[r2SCAN+rVV10] otherwise H-covered Si(110), band of the Si-N stretch of NH2 bonded to Si (one mode per cell) at the reacting site after the step NH3(g) → NH2* + H* (at two bonded surface atoms (bare Si and bare Si)), 1.3 nm² cell (remark: the product may have lower forms): harmonic wavenumber = 823 cm^-1, harmonic frequency with H replaced by D = 781 cm^-1
[DFT (PBEsol)] amorphous InGaZnO4 with 6.9 OH per nm², band of the Ga-O stretch of O bonded to Al, Ga and In (mixed with the Al-O stretch of O bonded to Al, Ga and In; skeletal bend at In bonded to five O; one mode per cell) at the reacting site after the step O-H* + AlMe3 → O-AlMe2* + CH4, 1.2 nm² cell (remark: such values missed their lab check in r2SCAN+rVV10; one small patch, and a learned potential made the glass; the product may have lower forms): harmonic wavenumber = 750 cm^-1